| Compound | Symmetry | Functional | Remark | Result |
|---|---|---|---|---|
| monoclinic Ag₃As₅Ru₂ | Cm | r²SCAN+rVV10 | - | volume 17.3 Å³/atom |
| orthorhombic C₃Li₃MnO₉ | Ama2 | r²SCAN+U | the magnetic order is undecided | magnetic moment 0.25 μB/atom |
| Er2Mn3Rh4B6 | R-3m | DFT-r2SCAN | - | density 8.84 g/cm³; energy above competing phases 225 meV/atom; states at Fermi level 0.44 per eV per atom |
| monoclinic BiScTe₃ | C2/m | r²SCAN+rVV10 | - | formation energy -0.81 eV/atom |